DFT results

1. CuAl2 (θ phase) (211) twin boundary with Ta on Cu sites, solute on the Cu site 0.9 Å away from the interface plane, boundary area of 0.74 nm² per solute atom: r2SCAN (remark: not checked against measurements; a lower, rearranged form isn't counted) energy of the segregated solute minus that of the solute on a substitutional site in bulk CuAl2 -0.79 eV
2. metastable Al-terminated θ-CuAl2(001)/N-terminated WC-type TaN(0001) coincidence interface with Cl substituting for Al, 1 solute per 1.08 nm², 3:15 surface unit cell match, twist angle 15°, TaN strain 0.1% and -3.7%: RPBE (remark: not checked against measurements; an idealized interface, with no sites tried inside the TaN; the clean interface may be only metastable; may depend strongly on the coverage; a lower structure may exist; the solute relaxes over 1 Å off that site) impurity segregation energy at the most favourable site with respect to a substitutional lattice site in bulk CuAl2 (negative = exothermic) -1.17 eV